DFT results

α-Al2O3 in R-3c, Mg on Al's site next to Zn on Al's site, charge +1, spin 3/2, about C1 symmetry, nucleus: Mg with 6 O at 1.93 to 2.33 Å, part of the defect, 2.33 Å from the atom with the most spin by HSE06 hybrid DFT (remark: the isotropic part lacks core polarization) -> principal ²⁵Mg hyperfine value (smallest in size) 0.59 MHz, principal ²⁵Mg hyperfine value (middle in size) 1.31 MHz, principal ²⁵Mg hyperfine value (largest in size) 1.34 MHz
diamond cubic Si in Fd-3m, Al on Si's site next to Zn on Si's site, net spin 1 μB at charge 0 and 0 μB at charge -1 by HSE06 hybrid DFT -> mass-weighted displacement ΔQ between the charge states (0/-1) 0.98 amu^½ Å, largest displacement of an atom between the charge states (0/-1) 0.06 Å
monoclinic HfO₂, Ti–N defect pair (Ti_Hf–Nᵢ), net spin 1 μB at charge 0 and 0 μB at charge -1 by HSE06 hybrid DFT (remark: one charge is never the lowest (negative U)) -> transition level above valence band (0/-1) 2.55 eV, transition level below conduction band (0/-1) 3.17 eV
SiH₂(GeH₃)-GeH₃ + H₂O₂ reaction in water (Si–Ge bond oxidation, cluster model of SiGe), 6 further explicit waters, etchant at 1 mol/L, multistep oxidation by LC-ωPBE-D3(BJ)/SMD//B3LYP-D4 (remark: this method missed its lab check; in ωB97M-V/SMD it lies below a neighboring minimum, so is no barrier from that side) -> Gibbs energy of the first transition state relative to the separated reactants (Si-O forms and H transfer, 25 °C) 94.3 kJ/mol
α-cristobalite SiO2(101) with 4.9 single silanols per nm², band of the bend of OH bonded to Hf (one mode per cell) at the reacting site after the step Hf-O-H* + ZnEt2 → Hf-O-ZnEt* + C2H6 (earlier: HfCl4 binds at O-H and loses Cl as HCl, then H2O replaces the grafted group's Cl with OH, releasing HCl (three times)), 1.6 nm² cell by DFT (PBEsol) (remark: not checked against measurements; another conformer than in r2SCAN+rVV10; the product may have lower forms; less sure, as it couples to atoms that were held; rough, from few k-points) -> infrared intensity (per cell, summed over both in-plane directions) 220 km/mol
amorphous multicomponent oxide with In, Ga and Zn cations in a mole ratio of 3:2:1, O atom (bonded to 1 In and 2 Ga; 2.71 Å from the defect) at an O vacancy with one H 2.3 Å away (charge -1; as H on metal; the missing O was bonded to 2 In and 2 Ga; the metals nearest to the vacant site are In at 1.8 Å, Ga at 2.2 Å, In at 2.4 Å, Ga at 2.4 Å and In at 2.8 Å) by LAK on r2SCAN geometries (remark: such values missed their lab check; a learned potential made the glass; metals trap two of the electrons, and in HSE06 such forms are almost never as stable as charge +1) -> quadrupole coupling C_Q of ¹⁷O 5.00 MHz
a-InGaO (In:Ga = 1:1), Ga atom (bonded to 4 O at 1.83 to 1.88 Å) (the 3rd highest in coupling of 3 such), defect-free, quenched sample 8 by r2SCAN with semicore states (remark: such values missed their lab check; a learned potential made the glass) -> quadrupole coupling C_Q of ⁷¹Ga -19.4 MHz
tetragonal rutile SnO₂, F–Ga defect pair (F_O–Ga_Sn), in its lowest form at each charge by HSEsol (remark: not checked against measurements) -> relaxation volume (charge +1, Fermi level at the valence band top) -2.8 Å³, relaxation volume (charge +1, Fermi level at the conduction band bottom) 5.8 Å³
β-Si3N4(0001) with 6.0 NH2 and 6.0 NH per nm², surface N atom (bonded to 2 Si, and to Ni of the adsorbate; 1.5 Å below the adsorbate-free surface's top heavy atom) beside the adsorbed product of the step N-H* + NiCp2 → N-Ni(C5H5)* + CpH, coverage 0.67 per nm² by r2SCAN+rVV10 (remark: the product may have lower forms) -> shortest bond length N-Si 1.67 Å, longest bond length N-Si 1.68 Å, bond length N-Ni (to the adsorbate) 1.92 Å
amorphous InGaZnO4 (cooled at 270 K/ps), Zn atom (bonded to 4 O; 2.99 Å from the defect) at an O vacancy with one H 4.0 Å away (charge -1; as H on metal; the missing O was bonded to 2 In and 1 Ga; the metals nearest to the vacant site are Zn at 1.7 Å, In at 2.0 Å, In at 2.5 Å, Zn at 3.0 Å and Ga at 3.5 Å) by r2SCAN meta-GGA (remark: not checked against measurements; a learned potential made the glass; it may ionize in a larger cell; metals trap two of the electrons, and in HSE06 such forms are almost never as stable as charge +1; without the cell's charged background, about 0.2 eV higher per unit of positive charge; with the core hole its sign may differ) -> initial-state Zn 1s binding-energy shift (relative to its element's mean in the defect-free film) 0.04 eV, initial-state Zn 1s binding-energy shift (relative to the same atom without the defect) 0.31 eV
Si₃Ge (P-4m2) with a substitutional S concentration of 7.5×10²⁰/cm³ (2.08% of Si lattice sites), ordered alloy, periodic array of neutral dopants, site beside 2 Si and 2 Ge, at the undoped r2SCAN lattice, site symmetry mm2, no spin-orbit coupling by HSE06 on r2SCAN geometries (remark: not checked against measurements; another form is close in energy, and other methods may prefer it; a negative gap means that bands overlap; its carriers are neither clearly free nor bound) -> calculated gap between the doped cell's filled and empty bands (at the sampled k-points) -0.250 eV
gas-phase dissociation NbCl5(OMe2) → NbCl4(OMe2) + Cl by B2GP-PLYP-D3(BJ)//ωB97X-D3(BJ) (remark: not checked against measurements) -> bond dissociation energy at 0 K 2.99 eV